Relaxed structures from a DFT study of F on C's site in C (Fd-3m)

They can include metastable forms, forms that only their symmetry keeps from distorting, and reference structures, such as a clean host or a free molecule. Many lattices were held, and may come from another functional. Learned potentials proposed many of the starting structures, and made any amorphous part.

A supercell with the defect (95 C and 1 F atoms, charge -2, net moment 1 μB), relaxed in r2SCAN:
96
Lattice="-7.1196 3.5598 3.5598 -7.1196 -5.3397 1.7799 0 1.7799 8.8994" pbc="T T T"
C -4.007 -2.223 1.337
C -2.231 -0.446 1.344
C -6.675 -4.89 2.231
C -4.896 -3.104 2.231
C -3.13 -1.343 2.236
C -1.341 0.44 2.233
C -4.9 0.466 2.204
C -7.563 -4.001 3.12
C -5.843 -2.191 3.056
C -7.563 -0.429 3.12
C -4.029 -0.412 3.083
C -5.785 1.35 3.108
C -2.225 1.329 3.122
C -5.058 -1.193 3.862
C -10.234 -3.122 4.002
C -6.677 -3.102 4.006
C -8.457 -1.33 4.005
C -3.126 0.437 4.015
C -6.694 0.48 4.002
C -8.464 2.234 4.012
C -4.894 2.228 4.005
F -4.377 -2.012 4.618
C -11.116 -2.237 4.883
C -7.566 -2.221 4.894
C -2.227 -0.453 4.93
C -9.344 -0.444 4.89
C -5.826 -0.39 4.871
C -7.566 1.35 4.885
C -4.003 1.334 4.896
C -5.78 3.121 4.901
C -8.454 -3.116 5.788
C -10.245 -1.353 5.766
C -6.67 -1.334 5.776
C -4.889 0.441 5.779
C -8.444 0.456 5.768
C -1.32 0.468 5.776
C -6.678 2.225 5.786
C -3.114 2.226 5.787
C -7.551 -3.994 6.681
C -9.337 -2.233 6.675
C -5.776 -2.238 6.686
C -11.09 -0.456 6.674
C -7.553 -0.452 6.671
C -3.966 -0.442 6.681
C -9.347 1.296 6.682
C -5.778 1.332 6.673
C -2.222 1.343 6.679
C -7.582 3.097 6.684
C -10.075 0.268 7.432
C -6.671 -3.109 7.582
C -8.427 -1.367 7.579
C -12.01 -1.326 7.569
C -4.885 -1.335 7.556
C -6.673 0.442 7.563
C -3.129 0.47 7.587
C -8.478 2.209 7.572
C -4.895 2.226 7.565
C -6.696 3.987 7.56
C -9.333 -0.463 8.43
C -5.778 -0.446 8.448
C -11.12 -2.221 8.455
C -7.551 -2.241 8.461
C -12.906 -0.457 8.473
C -7.575 1.33 8.45
C -0.447 1.341 8.459
C -4.001 1.351 8.469
C -5.785 3.11 8.453
C -10.232 -1.335 9.342
C -6.674 -1.334 9.343
C -8.474 0.446 9.332
C -4.898 0.448 9.343
C -6.681 2.227 9.337
C -8.458 -3.112 9.353
C -3.119 2.231 9.356
C -12.155 0.272 9.516
C -10.087 2.358 9.502
C -9.346 -2.224 10.237
C -5.778 -2.22 10.239
C -11.125 -0.458 10.246
C -7.585 -0.437 10.212
C -5.795 1.342 10.219
C -9.338 1.363 10.24
C -7.559 3.121 10.235
C -4.001 3.113 10.236
C -12.002 -1.355 11.143
C -8.46 -1.332 11.122
C -10.234 0.45 11.121
C -6.717 0.454 11.088
C -8.441 2.221 11.146
C -6.675 4.013 11.125
C -12.893 -0.446 12.018
C -9.344 -0.441 12.011
C -11.119 1.337 12.01
C -9.345 3.123 12.021
C -12.009 0.445 12.905
C -10.236 2.227 12.906

A supercell with the defect (95 C and 1 F atoms, charge -2, net moment 1 μB), relaxed in HSE06:
96
Lattice="-7.1196 3.5598 3.5598 -7.1196 -5.3397 1.7799 0 1.7799 8.8994" pbc="T T T"
C -4.007 -2.223 1.337
C -2.232 -0.446 1.344
C -6.674 -4.89 2.23
C -4.895 -3.105 2.231
C -3.129 -1.343 2.236
C -1.341 0.44 2.232
C -4.9 0.465 2.205
C -7.564 -4.002 3.119
C -5.843 -2.192 3.055
C -7.562 -0.429 3.121
C -4.028 -0.412 3.084
C -5.785 1.349 3.108
C -2.225 1.329 3.121
C -5.057 -1.195 3.865
C -10.234 -3.122 4.002
C -6.677 -3.102 4.006
C -8.457 -1.33 4.005
C -3.125 0.438 4.015
C -6.694 0.48 4.002
C -8.464 2.234 4.012
C -4.894 2.228 4.004
F -4.387 -2.009 4.619
C -11.116 -2.238 4.882
C -7.566 -2.221 4.895
C -9.344 -0.444 4.89
C -5.827 -0.389 4.872
C -2.224 -0.45 4.929
C -7.565 1.35 4.884
C -4.003 1.335 4.896
C -5.78 3.12 4.9
C -8.453 -3.116 5.788
C -10.245 -1.354 5.765
C -6.67 -1.334 5.776
C -4.889 0.442 5.779
C -8.443 0.456 5.768
C -1.319 0.468 5.776
C -6.678 2.225 5.786
C -3.114 2.226 5.787
C -7.551 -3.993 6.681
C -9.338 -2.232 6.675
C -5.778 -2.236 6.688
C -11.092 -0.458 6.672
C -7.554 -0.452 6.672
C -3.967 -0.439 6.684
C -9.346 1.297 6.68
C -5.779 1.332 6.673
C -2.223 1.342 6.679
C -7.582 3.097 6.684
C -10.075 0.266 7.43
C -6.671 -3.109 7.582
C -8.426 -1.367 7.579
C -12.009 -1.327 7.568
C -4.885 -1.334 7.557
C -6.674 0.443 7.563
C -3.128 0.471 7.588
C -8.478 2.21 7.572
C -4.895 2.227 7.565
C -6.696 3.987 7.56
C -9.331 -0.465 8.43
C -5.778 -0.446 8.449
C -11.121 -2.221 8.455
C -7.551 -2.241 8.462
C -12.908 -0.458 8.471
C -7.575 1.331 8.45
C -0.447 1.34 8.459
C -4.001 1.352 8.47
C -5.785 3.111 8.453
C -10.231 -1.335 9.342
C -6.674 -1.335 9.343
C -8.474 0.446 9.333
C -4.898 0.449 9.344
C -6.682 2.227 9.337
C -8.457 -3.112 9.352
C -3.119 2.231 9.356
C -12.155 0.27 9.517
C -10.085 2.36 9.505
C -9.346 -2.224 10.237
C -5.778 -2.22 10.239
C -11.124 -0.46 10.248
C -7.585 -0.437 10.212
C -5.795 1.342 10.219
C -9.336 1.362 10.243
C -7.56 3.121 10.235
C -4.001 3.113 10.237
C -12.002 -1.355 11.143
C -8.46 -1.332 11.122
C -10.233 0.45 11.121
C -6.716 0.454 11.088
C -8.441 2.221 11.147
C -6.675 4.013 11.124
C -12.894 -0.446 12.017
C -9.344 -0.441 12.011
C -11.119 1.337 12.01
C -9.345 3.123 12.021
C -12.009 0.445 12.905
C -10.236 2.227 12.906

A supercell with the defect (95 C and 1 F atoms, charge -2, net moment 1 μB), relaxed in PBEsol:
96
Lattice="-7.1196 3.5598 3.5598 -7.1196 -5.3397 1.7799 0 1.7799 8.8994" pbc="T T T"
C -4.008 -2.222 1.336
C -2.231 -0.445 1.345
C -6.677 -4.89 2.232
C -4.898 -3.103 2.231
C -3.131 -1.34 2.234
C -1.341 0.441 2.234
C -4.902 0.469 2.203
C -7.564 -4.001 3.121
C -5.844 -2.192 3.058
C -7.562 -0.43 3.123
C -4.03 -0.405 3.079
C -5.786 1.349 3.11
C -2.225 1.331 3.122
C -5.05 -1.194 3.858
C -10.235 -3.12 4.004
C -6.676 -3.103 4.007
C -8.457 -1.331 4.006
C -3.126 0.44 4.013
C -6.69 0.474 4.004
C -8.464 2.233 4.012
C -4.896 2.228 4.006
F -4.318 -2.035 4.561
C -11.119 -2.236 4.884
C -7.565 -2.221 4.896
C -9.344 -0.444 4.89
C -5.816 -0.4 4.879
C -2.227 -0.448 4.929
C -7.564 1.348 4.887
C -4.004 1.335 4.897
C -5.782 3.12 4.902
C -8.454 -3.116 5.789
C -10.244 -1.353 5.768
C -6.668 -1.336 5.779
C -4.89 0.44 5.782
C -8.443 0.453 5.769
C -1.321 0.469 5.776
C -6.679 2.225 5.788
C -3.115 2.226 5.788
C -7.551 -3.991 6.682
C -9.339 -2.233 6.676
C -5.772 -2.24 6.682
C -11.1 -0.46 6.67
C -7.552 -0.453 6.672
C -3.97 -0.44 6.683
C -9.344 1.302 6.677
C -5.779 1.332 6.675
C -2.224 1.343 6.681
C -7.584 3.097 6.685
C -10.065 0.256 7.421
C -6.673 -3.108 7.581
C -8.428 -1.367 7.579
C -12.013 -1.326 7.571
C -4.887 -1.336 7.555
C -6.674 0.443 7.564
C -3.13 0.471 7.589
C -8.479 2.211 7.572
C -4.896 2.227 7.566
C -6.696 3.989 7.56
C -9.331 -0.467 8.439
C -5.779 -0.447 8.449
C -11.122 -2.221 8.456
C -7.554 -2.241 8.464
C -12.906 -0.454 8.477
C -7.576 1.331 8.451
C -0.448 1.34 8.46
C -4.002 1.353 8.471
C -5.786 3.112 8.454
C -10.234 -1.335 9.346
C -6.676 -1.334 9.344
C -8.475 0.447 9.335
C -4.9 0.449 9.344
C -6.683 2.228 9.337
C -8.461 -3.112 9.355
C -3.121 2.233 9.358
C -12.15 0.277 9.51
C -10.088 2.364 9.503
C -9.348 -2.224 10.24
C -5.78 -2.22 10.239
C -11.131 -0.457 10.246
C -7.586 -0.437 10.213
C -5.796 1.344 10.219
C -9.34 1.362 10.241
C -7.561 3.121 10.235
C -4.003 3.115 10.238
C -12.002 -1.355 11.143
C -8.461 -1.332 11.124
C -10.236 0.45 11.121
C -6.718 0.455 11.089
C -8.442 2.222 11.146
C -6.677 4.014 11.125
C -12.895 -0.446 12.018
C -9.346 -0.44 12.012
C -11.12 1.337 12.01
C -9.346 3.123 12.021
C -12.012 0.445 12.906
C -10.237 2.228 12.906

A supercell with the defect (95 C and 1 F atoms, charge -2, net moment 1 μB), relaxed in RPBE:
96
Lattice="-7.1196 3.5598 3.5598 -7.1196 -5.3397 1.7799 0 1.7799 8.8994" pbc="T T T"
C -4.008 -2.222 1.336
C -2.232 -0.446 1.344
C -6.676 -4.89 2.232
C -4.898 -3.104 2.231
C -3.131 -1.34 2.234
C -1.341 0.44 2.234
C -4.902 0.469 2.203
C -7.564 -4.001 3.121
C -5.844 -2.193 3.058
C -7.562 -0.43 3.122
C -4.03 -0.405 3.079
C -5.786 1.349 3.109
C -2.225 1.331 3.122
C -5.052 -1.192 3.858
C -10.235 -3.12 4.003
C -6.676 -3.103 4.007
C -8.457 -1.331 4.005
C -3.126 0.44 4.014
C -6.69 0.475 4.004
C -8.464 2.233 4.012
C -4.895 2.228 4.006
F -4.323 -2.033 4.572
C -11.119 -2.236 4.884
C -7.565 -2.221 4.895
C -9.344 -0.444 4.89
C -5.818 -0.398 4.878
C -2.227 -0.449 4.93
C -7.564 1.348 4.887
C -4.004 1.335 4.897
C -5.782 3.12 4.902
C -8.453 -3.116 5.789
C -10.244 -1.353 5.768
C -6.668 -1.335 5.779
C -4.889 0.44 5.782
C -8.443 0.454 5.769
C -1.321 0.469 5.776
C -6.678 2.225 5.788
C -3.115 2.226 5.788
C -7.551 -3.992 6.682
C -9.338 -2.233 6.676
C -5.772 -2.24 6.683
C -11.099 -0.46 6.67
C -7.553 -0.453 6.672
C -3.968 -0.44 6.683
C -9.344 1.301 6.678
C -5.779 1.332 6.674
C -2.224 1.343 6.68
C -7.584 3.097 6.685
C -10.066 0.257 7.422
C -6.672 -3.108 7.58
C -8.428 -1.367 7.579
C -12.013 -1.327 7.57
C -4.886 -1.335 7.555
C -6.674 0.443 7.564
C -3.13 0.471 7.589
C -8.479 2.211 7.572
C -4.896 2.227 7.566
C -6.696 3.988 7.56
C -9.332 -0.466 8.438
C -5.779 -0.447 8.449
C -11.122 -2.221 8.456
C -7.554 -2.241 8.464
C -12.906 -0.455 8.476
C -7.576 1.331 8.451
C -0.448 1.34 8.46
C -4.002 1.353 8.47
C -5.786 3.111 8.453
C -10.234 -1.335 9.345
C -6.675 -1.334 9.344
C -8.475 0.447 9.334
C -4.9 0.449 9.344
C -6.683 2.228 9.337
C -8.46 -3.112 9.355
C -3.121 2.232 9.358
C -12.151 0.276 9.511
C -10.087 2.363 9.504
C -9.347 -2.224 10.239
C -5.78 -2.22 10.239
C -11.13 -0.457 10.246
C -7.586 -0.437 10.213
C -5.796 1.343 10.219
C -9.34 1.362 10.241
C -7.561 3.121 10.235
C -4.002 3.115 10.238
C -12.002 -1.355 11.143
C -8.461 -1.332 11.124
C -10.236 0.45 11.121
C -6.718 0.455 11.089
C -8.442 2.222 11.146
C -6.677 4.014 11.125
C -12.895 -0.446 12.018
C -9.345 -0.44 12.012
C -11.12 1.337 12.01
C -9.346 3.123 12.021
C -12.011 0.445 12.906
C -10.237 2.228 12.906
